According to rev-vdW-DF2, W2(O2CCF3)4 (solid) (molecules joined by long bonds, space group P-1, 1 formula unit per primitive cell, hypothetical packing copied from the Mo analogue) has a volumetric mass density of 3.399 g/cm³ and a lowest zone-center optical phonon frequency of 38 1/cm. According to r2SCAN+rVV10, AlN (wurtzite), Lu content 33.3% of cation sites ((0001) film at -1% biaxial strain, one quasi-random Al32Lu16N48 cell) has a mass per unit volume of 6.238 g/cm³, an effective polar phonon frequency perpendicular to c of 591 1/cm and an effective polar-mode frequency along the c-axis of 502 1/cm. At the rev-vdW-DF2 level, solid Ti(C5H5)(C3H3N2)Cl2 (C3H3N2 has SMILES c1cn[n-]c1) (molecular crystal, space group Pbca, 8 formula units per primitive cell) shows a volumetric mass density of 1.689 g/cm³, a min(a, b, c) of 7.112 Å, an intermediate unit cell dimension of 11.912 Å and a longest lattice parameter of 23.301 Å. At the r2SCAN+rVV10 level, Ba-doped tetragonal (P42/nmc) ZrO2 with Ba on 3.12% of cation sites and compensating vacancies on 1.56% of O sites (clamped to the polar phase's (111) plane at +3% biaxial strain, in its own lowest orientation, one quasi-random Zr31BaO63 cell) (remark: the tetragonal cell is distorted, and is tetragonal only on average) shows a mass per unit volume of 5.885 g/cm³ and an effective phonon frequency of the polar modes of 230 1/cm. According to r2SCAN+rVV10, P42/nmc-phase Hf0.5Zr0.5O2 with 6.25% Sc cation substitution, charge-compensated by vacancies on 1.56% of O sites, plus uncompensated vacancies on another 1.56% of O sites (stress-free, one quasi-random Hf15Zr15Sc2O62 cell) has a mass per unit volume of 8.029 g/cm³ and an effective phonon frequency of the polar modes of 211 1/cm. At the r2SCAN+rVV10 level, wurtzite AlN with In on 16.7% of the cation sites ((0001) film at 0% biaxial strain, one quasi-random Al40In8N48 cell) shows a mass per unit volume of 4.156 g/cm³, an effective polar phonon frequency perpendicular to c of 631 1/cm and an effective polar-mode frequency along the c-axis of 583 1/cm. According to r2SCAN+rVV10, ZrO2 (polar orthorhombic, No. 29) doped with Lu and Ta on 3.12% and 3.12% of the cation sites respectively (stress-free, one quasi-random Zr30LuTaO64 cell) has a mass per unit volume of 6.303 g/cm³ and an effective phonon frequency of the polar modes of 305 1/cm. According to r2SCAN+rVV10, GaN (wurtzite), B content 4.17% of cation sites ((0001) film at -1% biaxial strain, one quasi-random Ga46B2N48 cell) has a mass per unit volume of 6.210 g/cm³, an effective polar phonon frequency perpendicular to c of 578 1/cm and an effective polar-mode frequency along the c-axis of 550 1/cm.